Within r2SCAN, Zn substituting for Al at the Σ3 (112)[11̄0] symmetric tilt grain boundary in NiAl with the CsCl structure (A = 0.80 nm² per solute) (remark: not checked against measurements) is found to have an E_seg at the most stable segregation site, relative to a substitutional site in bulk NiAl (negative if bound) of -0.19 eV. Within r2SCAN, the P_Al substitutional defect at the coincidence interface between NiAl(110) and O-terminated SiO₂(0001) (α-quartz) (Al-site substitutional solute 1.4 Å off the interface plane, 1 solute per 1.74 nm², 15:8 surface-cell ratio, 30° in-plane rotation, SiO₂ under 2.9% and 0.8% strain) (remark: not checked against measurements; an idealized interface, with no sites tried inside the SiO2; the partner has distorted) is found to have a segregation energy E_seg (zero: solute substituting in bulk NiAl, negative: bound) of -1.46 eV.